First-principles data

Crystal, Space group, Case, Theory, Result
trigonal CaNi2InZn2, P-3m1, -, vdW-DF2, density of states within about 0.2 eV of the Fermi level 0.521 states/eV per atom; shear modulus (Hill average) 17.91 GPa; Young's modulus (Hill average) 48.27 GPa; elastic constant C11 97.54 GPa; elastic constant C12 61.69 GPa; elastic constant C13 40.29 GPa
HfScCu, I4mm, -, DFT-HSE06, density of states within about 0.2 eV of the Fermi level 0.980 states/eV per atom; mean Fermi velocity 2.663 10⁵ m/s
rhombohedral Zr2PdAl3, R-3m, "+3% uniaxial deformation along [1-100], cell otherwise fixed", DFT-PBEsol, "density of states within about 0.2 eV of the Fermi level 1.000 states/eV per atom; energy relative to the unstrained cell 10.68 meV/atom; uniaxial stress, positive in tension 6.490 GPa"
tetragonal MgTi2Ir3, P4/mmm, -, r²SCAN+D3(BJ)-ATM, density of states within about 0.2 eV of the Fermi level 0.538 states/eV per atom